First-principles data

rhombohedral F$_{6}$HgTl$_{2}$Zn in R$\bar{3}$ was studied in DFT (r2SCAN), where its net magnetic moment μ equals 0.00 μB per atom.

monoclinic BrFPb in C2/m was studied in hybrid DFT (HSE06), where its calculated energy band gap equals 4.10 eV.

Within hybrid DFT (HSE06), orthorhombic AgO$_{4}$Re in Cmcm is found to have a calculated energy band gap of 3.76 eV.

K4CuInTe4 in I222 was studied in r²SCAN+rVV10, where its net magnetic moment μ equals 0.00 μB per atom.